First-principles data

fcc Au(100)/cubic CsF(100) junction
functional: r²SCAN+rVV10
shortest distance across: 3.88 Å
interface dipole: 0.63 eV

Te substituting for Ge or Si at the Si0.75Ge0.25/Si(001) heterointerface, incorporated dose: 1.69x10^14 at/cm2
functional: HSE06 hybrid DFT
remark: the alloy is an ordered stand-in
segregation energy (from the interior of Si): -0.05 eV
segregation energy (from the interior of Si0.75Ge0.25): -0.02 eV
partition energy (inside Si0.75Ge0.25 less inside Si): -0.03 eV

orthorhombic CaZrO3(010)/cubic VN(100) junction
functional: r²SCAN+rVV10
remark: it rests on a soft mode; an idealized interface; this method failed its lab check
inverse interface capacitance with relaxed ions: 0.4 m²/F
added equivalent oxide thickness with relaxed ions: 0.1 Å

Ir(001)/ZnF2(110) interface
functional: r²SCAN+rVV10 with HSE06 band edges
electron barrier: 2.37 eV

hexagonal MoC(10-11)/tetragonal BaSe3(101) junction
functional: r²SCAN+rVV10
shortest distance across: 2.47 Å
interface dipole: -0.24 eV

a-SiO2 in contact with GaN
functional: r²SCAN with hybrid band edges
remark: a learned potential made the glass; this method failed a lab check: barrier for electrons
electron barrier: 3.741 eV
expt.: the interface of GaN with SiO2: conduction band offset 3.6 eV (SiO2's edge is the higher, plasma oxidation of Si, XPS)

rhombohedral RbLaS2(10-14) contacted by bcc Mo(100)
functional: r²SCAN+rVV10 with HSE06 band edges
remark: this method failed a lab check: a barrier's change between two metals on one substrate
electron barrier: 0.41 eV
hole barrier: 3.02 eV

cubic BAs(110)/orthorhombic SrCaSi(001) junction
functional: r²SCAN+rVV10
work of separation: 0.99 J/m²
shortest distance across: 2.23 Å
interface dipole: 2.47 eV

Au(111) on YAlO3(100) (orthorhombic perovskite structure)
functional: r²SCAN+rVV10
remark: this method failed a lab check: a work of adhesion's change between two substrates
work of separation: 0.98 J/m²
work of adhesion (at most twice the metal's surface energy): 0.98 J/m²
contact angle: 102 degrees

zinc-blende ZnTe(100)/tetragonal InGaAs2(001) [zincblende (100)] interface, fit 4
functional: HSE06 hybrid DFT
remark: not checked against measurements
valence offset (film less substrate): 0.11 eV
conduction offset (film less substrate): 1.56 eV

orthorhombic Co2Si(001)/rock-salt MgO(100) junction
functional: r²SCAN+rVV10
remark: this method failed a lab check: work of separation
work of separation: 0.83 J/m²

monoclinic Bi2O3(010) contacted by face-centered cubic Ag(100)
functional: r²SCAN+rVV10 with HSE06 band edges
remark: this method failed a lab check: a barrier's change between two metals on one substrate
hole barrier: 2.19 eV